DFT results

CHGNet 0.3.0 (machine-learned potential) predicts that NaBiTi2O6 (space group C2/m, no. 12) ((100) in-plane biaxial strain of -2%) has a mean atomic volume of 15.6 Å3/atom. PET-OMAD-S+D3(BJ) (machine-learned potential) gives MgZnO2 (space group P3m1, no. 156) (+2.4% axial strain in the [0001] direction) a mean atomic volume of 11.7 Å3/atom.